{"formula": "TiCl4 on a (2×2)-O overlayer at hcp hollows on Ru(0001), θ_O = 1/4 ML", "case": "undissociated, 0.99 molecules/nm²", "xc": "vdW-DF2", "remark": "partly dissociated, with a bond stretched by over 18%; at best metastable, as a reacted form is lower in r2SCAN+rVV10; a bond of the surface opens", "shortest bond length between an Ti atom of the adsorbate and an O atom of the surface [angstrom]": 1.74}